First-principles data

DFT (r2SCAN) predicts that Co in Fm3̄m has a bulk modulus of 218 GPa. Measurements on it find a bulk modulus of 187 GPa (fcc).